DFT results

With GGA-PBEsol, we obtain for Zr substituting for Al at the Σ5 (210)[001] symmetric tilt grain boundary in CsCl-type NiAl (one solute atom per 0.73 nm²) (remark: not checked against measurements) a segregation energy from a substitutional site in bulk NiAl (negative if bound) (most stable site) of -1.29 eV.